Simulation summary

DFT-HSE06 run on Sc5Se4S (Immm), neutral Sc vacancy (site 3 of 3), 30-atom cell, from the pure elements (remark: doubtful: it includes the strain energy of another functional's geometry) finished: formation energy = 0.28 eV
DFT-PBEsol run on SrCaCo4N4 (I422) finished: ΔE_f = -0.43 eV/atom
DFT-PBEsol run on cubic LaYAgAl (F-43m, No. 216), (110)-oriented surface, 5.2 Å thin film finished: E_vac − E_F = 3.08 eV
DFT-PBEsol run on Cu2NiPd4 (C2/m) finished: net spin moment = 0.19 Bohr magnetons per atom
TASK run on TeS2 (C2), sheet, 1 layer finished: CBM depth below vacuum = 3.23 eV
r2SCAN+D3(BJ)-ATM run on monoclinic LaSeO3F (P21/m, No. 11) finished: effective mass of electrons = 2.36 m_e
mBEEF run on wolframite-type ScNbO4 (remark: doubtful: it includes the strain energy of another functional's geometry) finished: ΔE_f = -3.38 eV/atom
DFT-HSE06 run on SrH2PbO2Br2 (Cm), (010) surface, 10.1 Å film finished: calculated E_g^dir = 4.316 eV
MACE-MPA-0 (machine-learned potential) run on orthorhombic UBC (Cmcm, No. 63), (100)-oriented surface, 7.2 Å thin film finished: specific surface energy = 2.50 J m⁻²
DFT-r2SCAN run on orthorhombic URuB4 (Cmmm, No. 65), (010)-oriented surface, 4.7 Å thin film finished: specific surface energy = 2.92 J m⁻²
EAM (force field) run on rhombohedral CoNiCu2 (R3m, No. 160) finished: elastic tensor component C44 = 53.56 GPa, Poisson's ratio from the Hill-averaged bulk and shear moduli = 0.303, polycrystalline longitudinal sound velocity = 5.045 km/s, transverse sound velocity v_t of the polycrystalline aggregate = 2.682 km/s, Debye temperature (elastic) = 396.2 K
DFT (LDA) run on Ag2TeS (Cmc21), neutral Ag vacancy (next to 2 S), 32-atom cell, from the pure elements (remark: doubtful: it includes the strain energy of another functional's geometry) finished: formation energy = 0.30 eV
DFT-PBEsol run on Sc3HfC2S2 (P3m1), neutral S vacancy (next to 6 Sc), 32-atom cell finished: average DOS within approximately ±0.4 eV of the Fermi level = 0.352 states/eV per atom
DFT-PBEsol run on tetragonal Sr2ScPt4Zn3 (P-4m2, No. 115), neutral V_Sc center, 40-atom supercell, elemental reference states finished: formation energy = 2.63 eV
DFT-r2SCAN run on orthorhombic In2Al2P3As (Cmm2, No. 35) finished: lattice constant a = 8.088 Å, b lattice parameter = 8.116 Å, unit-cell parameter c = 5.744 Å
DFT-r2SCAN run on hexagonal KBaMo6Te6 (P-6, No. 174) finished: cell volume per atom = 26.8 A^3/atom
DFT-PBEsol run on monoclinic Co13Pd (Cm, No. 8), neutral V_Co center (site 1 of 13), Pd-rich case, periodic cell with 42 atoms finished: formation energy = 2.20 eV
DFT-r2SCAN run on hexagonal BaMoO3 (P63/mmc, No. 194), Bi_Mo center, 1 of 8 replaced finished: lattice constant a = 5.868 Å, unit-cell parameter c = 9.759 Å, mean distance between the dopant and its 6 nearest neighbours = 2.357 Å, volumetric strain based on volume per atom = 5.474 %
rev-vdW-DF2 run on orthorhombic Ti5NbAl6 (Immm, No. 71), (001)-oriented surface, 5.9 Å thin film finished: average DOS within approximately ±0.2 eV of the Fermi level = 1.042 states/eV per atom
DFT-r2SCAN run on tetragonal MgCd2HgTe4 (I-42m, No. 121), Ga_Hg center, 1 of 4 replaced (remark: doubtful) finished: net spin magnetic moment per cell = 0.500 μ_B, highest spin magnetic moment among all atomic sites = 0.130 μ_B
DFT-PBEsol run on BaSrZrTaO6 (F-43m) finished: ΔE_f = -3.17 eV/atom
DFT-r2SCAN run on orthorhombic AgCuAu2Sn2 (Immm, No. 71), (001)-oriented surface, 6.8 Å thin film (remark: doubtful) finished: E_vac − E_F = 4.43 eV
DFT-r2SCAN run on Ca8RhAg2 (C2/m), (110) surface, 10.0 Å film finished: average DOS within approximately ±0.2 eV of the Fermi level = 0.757 states/eV per atom
HSEsol run on orthorhombic Ag2In3Sn3 (C222, No. 21) finished: calculated energy gap = 0.00 eV